{"compound": "clean m-ZrO2(-111)", "system": "Ga atom (bonded to 3 C, and to O of the surface) of intact adsorbed GaMe3, adsorbed at an areal density of 0.75/nm²", "method": "r²SCAN ΔSCF on r²SCAN+rVV10 geometries", "remark": "its lab check passed, but had no case like this; its calibration, in a metal, may not carry over", "Ga 2p3/2 binding energy (referenced to the vacuum level of the adsorbate-free surface, calibrated to one measured line) [eV]": 1121.54}
{"compound": "bare GaN(10-10) surface", "system": "surface Ga atom (bonded to 3 N, and to W of the adsorbate; 0.1 Å above the adsorbate-free surface's top heavy atom) beside reacted W(CO)6 (split into C6O5W (on Ga and N) and O (on Ga)), adsorbed at an areal density of 1.01/nm²", "method": "r²SCAN ΔSCF on r²SCAN+rVV10 geometries", "remark": "its lab check passed, but had no case like this; its calibration, in a metal, may not carry over; other products may be lower", "Ga 2p3/2 binding energy (referenced to the vacuum level of the adsorbate-free surface, calibrated to one measured line) [eV]": 1122.24}
{"compound": "bixbyite (Ia-3) In2O3 with a hydroxylated (111) face carrying bridging OH at an areal density of 3.4 nm⁻²", "system": "Ga atom (in C2H6GaO; bonded to O and C, and to 2 O of the surface) of the adsorbed product of the step O-GaEt2* + H2O → O-GaEt(OH)* + C2H6 (earlier: GaEt3 binds at O-H and loses Et as C2H6), adsorbed at an areal density of 0.56/nm²", "method": "r²SCAN ΔSCF on r²SCAN+rVV10 geometries", "remark": "its lab check passed, but had no case like this; its calibration, in a metal, may not carry over; the product may have lower forms", "Ga 2p3/2 binding energy (referenced to the vacuum level of the adsorbate-free surface, calibrated to one measured line) [eV]": 1121.46}
{"compound": "beta-Ga2O3 (010) (clean surface)", "system": "surface Ga atom (bonded to 4 O, and to Cl of the adsorbate; 0.3 Å below the adsorbate-free surface's top heavy atom) beside intact adsorbed MoO2Cl2, adsorbed at an areal density of 0.73/nm²", "method": "PBEsol ΔSCF on r²SCAN+rVV10 geometries", "remark": "its lab check passed, but had no case like this; the surface is metastable, as it has a lower form; its calibration, in a metal, may not carry over; at best metastable, as a reacted form is lower", "Ga 2p3/2 binding energy (referenced to the vacuum level of the adsorbate-free surface, calibrated to one measured line) [eV]": 1122.88}